Computed values

- abstraction reaction of Al(CH3CH(CH3)O)(CH3)2 with Br in the gas phase, yielding Al(CH3CH(CH2)O)(CH3)2 and HBr: ωB97X-D3(BJ) first product's Hirshfeld charge on aluminum 0.60 e, Br–H internuclear separation for the new bond in the second-listed product 1.42 Å, Mayer bond order of the new Br-H bond in the second product 0.99, Hirshfeld charge at the Br center of the second product -0.10 e